formula; symmetry; system; method; remark; result
vanadium oxydibromide; Immm, #71; sheet, 2 layers thick; r2SCAN+rVV10; -; electron affinity χ 6.4 eV
Ti4Mo3; Cm, #8; -; PBEsol; without LO-TO splitting; highest phonon wavenumber at q = 0 (without LO–TO splitting) 264 cm-1
SrRu2GeAs; I4mm, #107; neutral strontium self-interstitial (Sr_{i}), 25-atom simulation cell, with respect to the elemental phases; TM; doubtful: it includes the strain energy of another functional's geometry; ΔE_f 4.5 eV
La2Au6Al; P-3m1, #164; (11-20)-oriented surface, 12.5 Å slab; r2SCAN+SOC; doubtful: it includes the strain energy of another functional's geometry; surface energy σ 0.9 J m-2
CrIr3; Pmmn, #59; -; HSE06; -; density of electronic states g(E) within roughly 0.4 eV on either side of the Fermi level 0.676 states/eV per atom
alpha-TeVO4; -; (001)-oriented surface, 12.1 Å slab; optPBE-vdW; -; highest spin moment of any atom 1.025 Bohr magnetons
CeAl2Ge2; P-3m1, #164; (10-11)-oriented surface, 9.7 Å slab; BEEF-vdW; doubtful: it includes the strain energy of another functional's geometry; surface energy σ 0.8 J m-2
ordered Ba0.2Sr0.8O; C2/m, #12; (010)-oriented surface, 5.5 Å slab; MACE-MPA-0 (machine-learned potential); -; surface energy σ 1.1 J m-2
ZrPt6Ag; P4/mmm; -; LDA; -; calculated bandgap energy 0.0 eV
Zr5Ge3N; P6_3/mcm, #193; -; r2SCAN+SOC; -; density of electronic states g(E) within roughly 0.4 eV on either side of the Fermi level 0.431 states/eV per atom
BaTiS4; C2/c, #15; (001)-oriented surface, 8.3 Å slab; r²SCAN; -; surface energy σ 0.3 J m-2
ordered Cd0.75Hg0.25Te; P3m1, #156; -; Stillinger-Weber (force field); -; atomic volume 34 Å3/atom